Computed values

Formula; Space group; Case; Functional; Remark; Result
NiSi (nickel silicide); Pnma; interstitial rhodium (Rh(i)) diffusion, cell setting with b < a < c; optB86b-vdW on r2SCAN geometries; not checked against measurements; "Em along [010] 2.68 eV; migration barrier within the (001) plane 3.10 eV; upper bound on the 3D migration barrier 3.10 eV; transition-state solution energy of Rh, highest saddle, vs. elemental bulk Rh 2.82 eV; relative energy of the true interstitial configuration, referenced to the most stable configuration with the atom on a host site 1.59 eV; migration barrier for purely interstitial diffusion, without occupying a host lattice site 1.53 eV"
NbSi2 (niobium silicide); P6222; interstitial tantalum (Ta(i)) diffusion; optB86b-vdW on r2SCAN geometries; not checked against measurements; "Em along [001] 0.86 eV; 3D migration barrier 1.10 eV; transition-state solution energy of Ta, highest saddle, vs. elemental bulk Ta 5.47 eV; relative energy of the true interstitial configuration, referenced to the most stable configuration with the atom on a host site 0.09 eV; migration barrier for purely interstitial diffusion, without occupying a host lattice site 0.77 eV"
Zr; P63/mmc; vacancy-assisted antimony migration, substituting for Zr, as a complex with a vacant Zr site; optB86b-vdW on r2SCAN geometries; not checked against measurements; "migration barrier within the (001) plane 1.00 eV; upper bound on the 3D migration barrier 1.22 eV; energy of the highest solute–vacancy exchange transition state above the lowest-energy solute–vacancy pair 1.00 eV; impurity–vacancy binding energy (positive if attractive) 0.21 eV"
Ti2AlN (titanium aluminum nitride); P63/mmc; vacancy-assisted iron migration, substituting for Al, as a complex with a vacant Al site; r2SCAN; "not checked against measurements; activation energies built on it missed their lab check"; "migration barrier within the (001) plane 0.84 eV; energy of the highest solute–vacancy exchange transition state above the lowest-energy solute–vacancy pair 0.79 eV"
intermetallic RhAl; Pm-3m; vacancy-assisted scandium migration, substituting for Rh, as a complex with a vacant Rh site; optB86b-vdW on r2SCAN geometries; "not checked against measurements; an upper bound; activation energies built on it missed their lab check"; "3D migration barrier 3.57 eV; energy of the highest solute–vacancy exchange transition state above the lowest-energy solute–vacancy pair 1.80 eV"
W; Pm-3n; Fe migration by the interstitial mechanism; optB86b-vdW on r2SCAN geometries; "not checked against measurements; activation energies built on it missed their lab check"; 3D migration barrier 0.69 eV
diffusion of the pair of substitutional Ti and a vacancy on Al sites along the (112)[1-10] symmetric tilt grain boundary in θ-CuAl2; -; -; PBEsol; "not checked against measurements; the defect's lowest form includes an antisite, and might come apart; a path might leave an antisite behind; a lower path may exist"; "Em along [1-10] 1.97 eV; Em along [11-1] 1.97 eV; minimum migration barrier over directions, relative to the bulk value 0.58 eV; migration barrier in the easiest direction minus the bulk's, plus the segregation energy -0.04 eV"
Ti3SiC2; P63/mmc; vacancy-assisted iridium migration, substituting for Si, as a complex with a vacant Si site; RPBE on r2SCAN geometries; "not checked against measurements; activation energies built on it missed their lab check"; "migration barrier within the (001) plane 0.68 eV; energy of the highest solute–vacancy exchange transition state above the lowest-energy solute–vacancy pair 0.38 eV"